First-principles data

r2SCAN run on scheelite-type ScVO4, substitutional Cu on the vanadium site, 1 in 10 (remark: doubtful: the run may have ended in a false, metastable or unconverged electronic or spin state) finished: net spin magnetisation per cell = 2 μ_B, maximum local spin moment = 0.574 μ_B